Calculated properties

Formula  Symmetry  Theory  Bulk modulus [GPa]
NbMo5  Cmmm  PET-OMat-S (machine-learned potential)  236
La4YLiS8  No. 82  MACE-MPA-0 (machine-learned potential)  65
LiScAuGa  No. 216  PET-OMat-S (machine-learned potential)  89
Zr2PtPdGe2  No. 187  PBEsol  161
Ru2CuAl3  P4/mmm  HSE12  181
CaScGa  No. 129  PET-MAD-S 1.6 (machine-learned potential)  56
Ta5Ru  C2/m  PET-OMat-S (machine-learned potential)  212
CuPdAs  F-43m  PET-OMat-S (machine-learned potential)  104
MgRuGa  Pmmm  PBEsol  108
A15 Ti3Pd  -  PET-OMAD-S (machine-learned potential)  133
BaMgCu  No. 187  PBEsol  27
Ti2TaBi  No. 123  PET-OMAD-S (machine-learned potential)  113